Calculated properties

Crystal; Case; Functional; Remark; CBM depth below vacuum [eV]
bismuth sulfide Bi2S3; freestanding sheet, two monolayers stacked with a 180° twist, sulfur above bismuth; r²SCAN+D3(BJ); -; 5.21
MoSe2; sheet, two layers, turned 180°, Se over a hollow; hybrid DFT (HSE06); -; 3.76
BiSbTe3; freestanding sheet, bilayer, 0° twist, Te over deeper-lying Te; PBE+D3(BJ); doubtful; 4.40
Sb2Se2Te; freestanding sheet; PBE+D3(BJ); doubtful; 4.15